| Compound | Symmetry | System | Method | Remark | Result |
|---|---|---|---|---|---|
| alpha-quartz SiO2 | P3221 | F on O's site next to Mg on Si's site, charge 0, spin 1/2, about C1 symmetry, nucleus: O with 1 Si at 1.67 Å and 1 Mg at 1.99 Å, with the most spin | HSE | HSE06, which gave the structure, may spread the hole too far | ¹⁷O Fermi contact term -42.8 MHz; ¹⁷O axial hyperfine parameter b with A∥ = a + 2b -127 MHz; electric quadrupole interaction constant eQV_zz/h of O-17 -14.3 MHz; EFG asymmetry parameter η 0.46; atomic spin population (Voronoi partitioning) 0.852 electrons; local s-channel spin population (PAW-sphere projection) 0.012 electrons |
| amorphous InGaZnO4 of low density (5.53 g/cm³) | - | Zn atom (bonded to 4 O; 3.85 Å from the defect) at interstitial H (charge -1; as H on metal; nearest metals Zn at 1.6 Å, In at 2.0 Å, Zn at 3.2 Å, Zn at 3.3 Å and In at 3.7 Å) | r²SCAN | such values missed their lab check; a learned potential made the glass; usually not the lowest form at this charge | zinc-67 quadrupolar coupling C_Q -32.9 MHz; EFG asymmetry parameter η 0.89 |